DFT results

Task: estimate the DFT (LDA) result for a neutral P vacancy in Al4PSb3 (R3m) (32-atom cell, from the pure elements).
Answer: defect formation energy 3.30 eV

Task: estimate the BLYP result for ScRu₃Sn₂ (P3̄m1, trigonal).
Answer: theoretical band gap 0.00 eV

Task: estimate the DFT (PBEsol) result for F replacing O in cupric oxide (P4₂/mmc, tetragonal) (dopant: F, 5%).
Answer: density of states within about 0.4 eV of the Fermi level 0.588 states/eV per atom

Q: What does DFT (LDA) give for Ta₂Nb₅V₅ (P2/m, monoclinic)?
A: The density of states within about 0.4 eV of the Fermi level is 1.508 states/eV per atom.

Q: What does SevenNet-l3i5 (machine-learned potential) give for MoPt₃Ni₃ (P6₃/m, hexagonal)?
A: The shear modulus (Hill average) is 27.52 GPa, the Young's modulus (Hill average) is 78.00 GPa, the elastic constant C11 is 213.3 GPa, the elastic constant C12 is 157.5 GPa, the elastic constant C13 is 103.3 GPa and the elastic constant C33 is 252.3 GPa.

Task: estimate the r²SCAN+rVV10 result for La2Fe2Al2C (C2/m).
Answer: volume 18.7 Å³ per atom

Q: What does HSEsol give for a (100) slab of MgLaY (I4mm, tetragonal) (9.4 Å thick film)?
A: The theoretical band gap is 0.00 eV.

Q: What does DFT (r2SCAN) give for a (101̄0) slab of rhombohedral barium bismuthate (R3̄, rhombohedral) (3.6 Å thick film)?
A: The ionization potential is 5.22 eV.

Q: What does DFT (r2SCAN) give for a neutral Co vacancy in SrCo₃B₂ (P6/mmm, hexagonal) (36-atom simulation cell)?
A: The density of states within about 0.4 eV of the Fermi level is 0.417 states/eV per atom.

Q: What does r²SCAN+SOC give for the (101) surface of LaRhAsF (P4/nmm) (7.3 Å film)?
A: The ionization potential is 2.88 eV.

Q: What does r²SCAN+rVV10 give for Mn replacing Ag (site 1 of 2) in BeAg₂SiSe₄ (I4̄, tetragonal) (dopant: Mn, 25%)?
A: The net spin moment of the cell is 4.042 μB and the largest spin moment on one atom is 4.046 μB.

Task: estimate the HSE12 result for a (101̄1) slab of IrCo (R3̄m, rhombohedral) (4.5 Å thick film) (remark: doubtful: it includes the strain energy of another functional's geometry).
Answer: surface energy 2.41 J/m²